Boltzmann equation in PET-OMat, on a structure that the potential relaxed and DFT didn't run on Ni₃Cd₂TeO₈ in P4₃32, temperature: 300 (remark: without scattering by spins) finished: MLIP-based phonon thermal conductivity in the b direction at 300 K from Boltzmann transport theory = 5.66 W/(m·K), lattice thermal conductivity κL in the c direction at 300 K from the phonon BTE with a machine learning interatomic potential = 5.66 W/(m·K)
Boltzmann equation in PET-OMat, on a structure that the potential relaxed and DFT didn't run on nickelic oxide in C2/m, temperature: 300 (remark: without scattering by spins) finished: MLIP-based phonon thermal conductivity in the b direction at 300 K from Boltzmann transport theory = 17.94 W/(m·K), lattice thermal conductivity κL in the c direction at 300 K from the phonon BTE with a machine learning interatomic potential = 5.52 W/(m·K)
Boltzmann equation in PET-OMat, on a structure that the potential relaxed and DFT didn't run on Mg3NiO4 in Pm-3m, temperature: 300 (remark: without scattering by spins) finished: MLIP-based phonon thermal conductivity in the b direction at 300 K from Boltzmann transport theory = 26.80 W/(m·K), lattice thermal conductivity κL in the c direction at 300 K from the phonon BTE with a machine learning interatomic potential = 26.80 W/(m·K)
Boltzmann equation in PET-OMat, on a structure that the potential relaxed and DFT didn't run on CrF2 in P42/mnm, temperature: 300 (remark: without scattering by spins) finished: MLIP-based phonon thermal conductivity in the b direction at 300 K from Boltzmann transport theory = 2.61 W/(m·K), lattice thermal conductivity κL in the c direction at 300 K from the phonon BTE with a machine learning interatomic potential = 16.07 W/(m·K)
Boltzmann equation in PET-OMat, on a structure that the potential relaxed and DFT didn't run on MoAlO₃ in R3m, temperature: 300 (remark: without scattering by spins) finished: MLIP-based phonon thermal conductivity in the b direction at 300 K from Boltzmann transport theory = 60.77 W/(m·K), lattice thermal conductivity κL in the c direction at 300 K from the phonon BTE with a machine learning interatomic potential = 36.95 W/(m·K)
Boltzmann equation in PET-OMat, on a structure that the potential relaxed and DFT didn't run on NiMg₄O₅ in R-3m, temperature: 300 (remark: without scattering by spins) finished: MLIP-based phonon thermal conductivity in the b direction at 300 K from Boltzmann transport theory = 19.13 W/(m·K), lattice thermal conductivity κL in the c direction at 300 K from the phonon BTE with a machine learning interatomic potential = 12.69 W/(m·K)
Boltzmann equation in PET-OMat, on a structure that the potential relaxed and DFT didn't run on FeAl₂P₃O₁₂ in P-1, temperature: 300 (remark: without scattering by spins) finished: MLIP-based phonon thermal conductivity in the b direction at 300 K from Boltzmann transport theory = 4.64 W/(m·K), lattice thermal conductivity κL in the c direction at 300 K from the phonon BTE with a machine learning interatomic potential = 4.48 W/(m·K)
Boltzmann equation in PET-OMat, on a structure that the potential relaxed and DFT didn't run on copper monoxide in P4₂/m, temperature: 300, grain: 50 (remark: without scattering by spins) finished: MLIP-based phonon thermal conductivity in the b direction at 300 K from Boltzmann transport theory = 9.45 W/(m·K), lattice thermal conductivity κL in the c direction at 300 K from the phonon BTE with a machine learning interatomic potential = 9.25 W/(m·K), average lattice thermal conductivity at 300 K for a grain size of 50 nm (BTE, machine-learning potential) = 5.63 W/(m·K); vs experiment: CuO (C2/c): thermal conductivity 13.5 W/(m K) (298 K)